First-principles data

Task: estimate the transition-state theory on rev-vdW-DF2//r2SCAN+rVV10 result for the reaction AlMe2(OiPr) → AlMe(OiPr)* + Me* (dissociative adsorption) on clean monoclinic HfO$_2$ ($\bar{1}$11) surface (slab area 1.31 nm² per cell) (remark: r2SCAN+rVV10 missed its lab check on barriers; a lower path may exist).
Answer: log10 of the first-order rate constant in s⁻¹ for barrier crossing from the adsorbed state at 100 °C 4.5, log10 of the first-order rate constant in s⁻¹ for barrier crossing from the adsorbed state at 200 °C 6.2, log10 of the first-order rate constant in s⁻¹ for barrier crossing from the adsorbed state at 300 °C 7.4 and log10 of the first-order rate constant in s⁻¹ for barrier crossing from the adsorbed state at 400 °C 8.2